Q: What does r2SCAN give for Mn3Sn [P63/mmc, #194] (no spin)?
A: The calculated energy gap is 0.00 eV.
In the lab, Mn3Sn (P63/mmc) shows a band gap of 0 eV (a metal, no gap).

Task: estimate the PBEsol result for Pt2Ru3 [P-3m1, #164] (remark: doubtful: it includes the strain energy of another functional's geometry).
Answer: ΔHf 0.76 eV atom⁻¹